[DFT (LDA)] K3BrO (space group Pm-3m): hole mass (harmonic mean over directions) = 1.048 m_e
[GFN1-xTB (tight binding)] trigonal B8P7N (space group P3m1): hole mass (harmonic mean over directions) = 0.331 m_e, shear modulus (Hill average) = 147.3 GPa, Young's modulus (Hill average) = 346.0 GPa, highest zone-centre vibration of the computed cell = 834.7 cm⁻¹, energy of mixing from BN and BP in the P63mc structure = 145.9 meV/atom, Poisson's ratio (Hill average) = 0.175
[mBJ] stishovite (SiO2) (space group P42/mnm): hole mass (harmonic mean over directions) = 1.436 m_e
[GLLB-SC] CaF2 (space group Fm-3m), +2% biaxial strain in the (111) plane: hole mass (harmonic mean over directions) = 1.276 m_e